First-principles data

Rb2K2AuBr2Cl [#10]
functional: DFT-HSE06
mean atomic volume: 39.3 Å3/atom

Ni2Fe [P2/m]
functional: DFT-PBEsol
mean atomic volume: 10.7 Å3/atom